| Compound | System | Method | Remark | Result |
|---|---|---|---|---|
| the gas-phase dissociative ionization e⁻ + SiMe2Br2 → SiMe2Br⁺ + Br + 2 e⁻ | - | ωB97M-V//ωB97X-D3(BJ) | not checked against measurements | thermochemical threshold E_th(0 K) 10.72 eV |
| c-BN | vacancy-assisted diffusion of substitutional indium on boron sites, path: the lowest for long-range travel, charge -3 | DFT (r2SCAN) | a rival form or path lies close; it may have changed its form; not checked against measurements | migration energy at -2% biaxial strain in the (001) plane for the most favorable orientation 3.447 eV |